First-principles data

HSE06 predicts that Zn_Al (site 1 of 3) in Al9Mg5 [R-3m] (1 in 36) has a density of states within about 0.4 eV of the Fermi level of 0.363 states/eV per atom. PBEsol predicts that Ba3FeSb2O6 [P-3m1] (remark: not the ground state) has a lowest optical phonon at the zone centre (negative if imaginary) of 87.31 cm⁻¹. GAM gives AuNiPd2(110) [P4/mmm] (7.9 Å film) a density of states within about 0.2 eV of the Fermi level of 1.361 states/eV per atom, a spin polarisation near the Fermi level of -81.57 % and a largest spin moment on one atom of 0.993 μB. PBEsol gives Ge_Sb (site 1 of 3) in AlIn7As5Sb3 [Pm] (1 in 6) a substitution energy of 0.8 eV. HSE06 predicts that Cl_Te (site 1 of 6) in Zn2CdTe3 [P3m1] (1 in 18) has a calculated widest gap near the Fermi level of 1.207 eV and a calculated gap between filled and empty levels of 0.000 eV. vdW-DF2 gives Pd_Pt (site 1 of 2) in Cu3Pt4 [R3] (1 in 16) (remark: doubtful: it includes the strain energy of another functional's geometry) a substitution energy of 0.0 eV. LDA predicts that IrBa3O7 [P4/mbm] has a net moment of 0.0 μB/atom. PET-OMat-S (machine-learned potential) predicts that InAl7Ir2Ba2 [P2/m] has a bulk modulus of 55 GPa. r2SCAN gives CsO3(100) [P21/c] (11.6 Å film) an electron affinity of 3.6 eV. SG4 gives Rh6ZrSc [P4/mmm] a density of states within about 0.4 eV of the Fermi level of 0.977 states/eV per atom. r2SCAN gives the (11-20) surface of La2FePdO6 [R-3] (8.5 Å film) (remark: not the ground state) a net moment of 0.4 μB/atom. N12 gives PdPtBa4Br2 [P2/m] a density of states within about 0.4 eV of the Fermi level of 0.526 states/eV per atom. PBEsol predicts that CrY2MgB [P4/mmm] has a density of states within about 0.4 eV of the Fermi level of 0.858 states/eV per atom, a spin polarisation near the Fermi level of -20.01 %, a shear modulus (Hill average) of 42.35 GPa, a Young's modulus (Hill average) of 105.7 GPa, an elastic constant C11 of 163.5 GPa and an elastic constant C12 of 5.40 GPa. r2SCAN gives Ga_Si (5-fold site) in Zn4Ca2GeSi3 [C222] (1 in 9) a density of states within about 0.4 eV of the Fermi level of 0.188 states/eV per atom. r2SCAN+D4 predicts that a sheet of CaFAt [P4/nmm] (2 layers) has a calculated smallest direct gap of 4.037 eV. r2SCAN+D3(BJ) predicts that O_N in GaCa3N [Pm-3m] (1 in 7) (remark: doubtful: the average over energy may be far from the value at the Fermi level itself, and can even change the other way) has a density of states within about 0.4 eV of the Fermi level of 0.620 states/eV per atom.